regular Si atom (as a self-trapping site) near the interface of amorphous HfO2 on amorphous SiO2, 2.9 Å into the amorphous SiO2 from interface 1, at a site bonded to 4 O; HSE06 (remark: one site in one model; one charge is only metastable; a nearby site is lower; not converged with the cell's size; this method missed its lab check); transition level above valence band of amorphous SiO2 (-1/-2) 6.48 eV; transition level below conduction band of amorphous SiO2 (-1/-2) 0.99 eV
Si vacancy near the SiO2/relaxed Si0.5Ge0.5(001) interface, 1.8 Å into the Si0.5Ge0.5 from interface 2, at a site bonded to 1 Ge + 1 O + 2 Si; HSE06 (remark: one site in one model; not converged with the cell's size; this method missed its lab check); transition level above valence band of amorphous SiO2 (-1/-2) 4.95 eV; transition level below conduction band of amorphous SiO2 (-1/-2) 2.52 eV
interstitial H near the interface of SiO2 on Si0.75Ge0.25(110) strained to Si, 2.2 Å into the Si0.75Ge0.25 from interface 1, bonded to 2 Si at charge +1, bonded to 1 Si at charge -1; HSE06 (remark: one site in one model; this method missed its lab check); transition level above valence band of amorphous SiO2 (0/-1) 4.48 eV; transition level below conduction band of amorphous SiO2 (0/-1) 2.99 eV